Simulation summary

Crystal	Symmetry	Method	Result
Pb<sub>5</sub>S<sub>2</sub>Te<sub>3</sub>	C2/m	B3LYP	calculated band gap 1.47 eV
intermetallic RhNiCu	P4mm	PBEsol	elastic constant C13 191.3 GPa; elastic constant C33 250.0 GPa; elastic constant C44 127.1 GPa; largest spin moment on one atom 0.622 μB; Poisson's ratio (Hill average) 0.334; longitudinal speed of sound in a polycrystal 5.599 km/s